Mn5Na2I12 (P2/m) by r²SCAN+U -> formation energy -0.98 eV per atom
LiCs3BS4 (C2/m) by DFT (PBE) -> formation energy -1.03 eV per atom
FeLi2O3 (C2/m) by DFT (r2SCAN) -> formation energy -1.89 eV per atom
FeMnBa2O5 (Aem2) by DFT (r2SCAN) -> formation energy -2.44 eV per atom
CrFeSr2O6 (I4mm) by r²SCAN+U -> formation energy -2.43 eV per atom
Hf4Y2O11 (C2) by DFT (PBE) -> formation energy -3.47 eV per atom
LuAgSe2 (I41md) by r²SCAN+D4 -> formation energy -1.33 eV per atom
Mn2B (I4/mcm) by DFT (PBE) -> formation energy -0.39 eV per atom [measured: formation enthalpy -91.6 kJ/mol (tetragonal, 298 K)]
KTcO5P (Fdd2) by DFT (r2SCAN) -> formation energy -2.14 eV per atom
InCo2Y (Pmma), nonmagnetic calculation by DFT (r2SCAN) -> formation energy -0.09 eV per atom
Ni2LaSb2 (P4/nmm) by r²SCAN+rVV10 -> formation energy -0.76 eV per atom
MoSi2O9As (Ccc2) by hybrid DFT (HSE06) -> formation energy -2.15 eV per atom
LuSc2Ni4Sb3 (P3m1) by DFT (PBE) -> formation energy -0.71 eV per atom
CdEuLi2 (Fm-3m) by DFT (r2SCAN) -> formation energy -0.12 eV per atom
La3SbSe3 (Cc) by r²SCAN+rVV10 -> formation energy -2.11 eV per atom
CuK4F5 (R-3m) by r²SCAN+rVV10 -> formation energy -2.61 eV per atom
Pd11Fe4Ce (C2/m) by DFT (r2SCAN) -> formation energy -0.28 eV per atom
Th2YAs3 (I4/mmm) by DFT (r2SCAN) -> formation energy -1.67 eV per atom
Tc3Ge (Pm-3m), nonmagnetic calculation by DFT (r2SCAN) -> formation energy 0.24 eV per atom
NaSrSb (P-62m) by DFT (PBE) -> formation energy -0.84 eV per atom
Lu2Cs3Cl9 (P-3m1) by DFT (r2SCAN) -> formation energy -2.52 eV per atom
SrCdBi (P-6m2) by DFT (r2SCAN) -> formation energy -0.54 eV per atom
CrBrCl2 (C2/m) by r²SCAN+U+rVV10 -> formation energy -1.28 eV per atom
BiSrO2Cl (Cmmm) by DFT (r2SCAN) -> formation energy -2.20 eV per atom